ZrV4Ru5(110) surface [P4/mmm], 6.3 Å thick film by HSE (remark: doubtful: it includes the strain energy of another functional's geometry) => surface formation energy 2.62 J/m²
MgLa3Al(001) surface [Cmcm], 5.4 Å thick film by BLYP (remark: doubtful: it includes the strain energy of another functional's geometry) => surface formation energy 0.66 J/m²
VPd6Cu5 [Cmmm], (010) surface, 5.8 Å film by GGA-PBEsol => surface formation energy 1.80 J/m²
Y3Zn2Si4 [C2/m], (110) surface, 11.3 Å film by optB88-vdW (remark: doubtful: it includes the strain energy of another functional's geometry) => surface formation energy 1.30 J/m²
RuGeSi [P4/nmm], (001) surface, 21.5 Å film by r2SCAN+SOC => surface formation energy 1.15 J/m²
BaCdS2(001) surface [Pnma], 13.8 Å thick film by PET-OMat-S+D3(BJ) (machine-learned potential) => surface formation energy 0.65 J/m²
Hf2B3 [Cmcm], (100) surface, 6.9 Å film by GGA-PBEsol => surface formation energy 3.71 J/m²
Mg3SnSe4(100) surface [I-42m], 6.1 Å thick film by GGA-PBEsol => surface formation energy 0.64 J/m²